Computed values

L12 MnNi₃ (Pm3̄m, No. 221) ((111) in-plane biaxial strain of +0.5%) was studied in GGA-PBE (remark: doubtful: it includes the strain energy of another functional's geometry), where its strain-induced change in total energy equals -4.331 meV atom⁻¹. Within PET-OMAD-S (machine-learned potential), LiMg₂Pt (Fm3̄m, No. 225) ((111) biaxial strain, ε∥ = +2%, ε⊥ = 0) is found to have a strain-induced change in total energy of 6.802 meV atom⁻¹ and an avg. in-plane stress (+ = tension) of 3.252 GPa. Within PET-MAD-S 1.6 (machine-learned potential), In₃ScO₆ (R3, No. 146) ((0001) in-plane biaxial strain of -2%) is found to have a strain-induced change in total energy of 11.05 meV atom⁻¹ and an avg. in-plane stress (+ = tension) of -7.125 GPa. In₇PAs₆ (R3, No. 146) ((112̄0) in-plane biaxial strain of +1.5%) was studied in GGA-PBEsol, where its strain-induced change in total energy equals 3.865 meV atom⁻¹ and its avg. in-plane stress (+ = tension) equals 1.506 GPa. Within PET-OMat-S (machine-learned potential), Ba₂RuTaO₆ (P4/mmm, No. 123) ((001) in-plane biaxial strain of +3%) is found to have a strain-induced change in total energy of 25.41 meV atom⁻¹ and an avg. in-plane stress (+ = tension) of 9.307 GPa. trigonal Te (uniaxially strained by -1.6% along [11̄00]) was studied in SevenNet-l3i5 (machine-learned potential), where its strain-induced change in total energy equals 0.200 meV atom⁻¹ and its uniaxial normal stress (compression negative) equals -0.113 GPa. Within GGA-PBEsol, ordered AlAs₀.₇₅Sb₀.₂₅ (Pmm2, No. 25) ((100) in-plane biaxial strain of -0.8%) is found to have a strain-induced change in total energy of 1.348 meV atom⁻¹ and an avg. in-plane stress (+ = tension) of -1.101 GPa. FeSeS (Pmn2₁, No. 31) ((100) in-plane biaxial strain of -1.2%) was studied in PET-OMAD-S (machine-learned potential), where its strain-induced change in total energy equals 4.029 meV atom⁻¹ and its avg. in-plane stress (+ = tension) equals -3.930 GPa. Within CHGNet 0.3.0 (machine-learned potential), La2IrIn8 (P4/mmm) (+1.2% biaxial strain in the (001) plane) is found to have a strain-induced change in total energy of 0.659 meV atom⁻¹ and an avg. in-plane stress (+ = tension) of 0.337 GPa. Within MACE-MPA-0 (machine-learned potential), Ti₂TaVS₈ (Cmm2, No. 35) ((100) in-plane biaxial strain of +1.5%) is found to have a strain-induced change in total energy of 4.419 meV atom⁻¹ and an avg. in-plane stress (+ = tension) of 2.344 GPa. Ti (Fm3̄m, No. 225) ((110) in-plane biaxial strain of -3%) was studied in EAM (force field), where its strain-induced change in total energy equals 17.75 meV atom⁻¹ and its avg. in-plane stress (+ = tension) equals -4.941 GPa. Within PET-OMat-S (machine-learned potential), a 2D sheet of AlIn₄GaTe₃Se₃ (ε_biax = +1.5% in plane) is found to have a strain-induced change in total energy of 3.257 meV atom⁻¹ and a mean in-plane 2D stress (positive = tensile) of 0.900 N/m.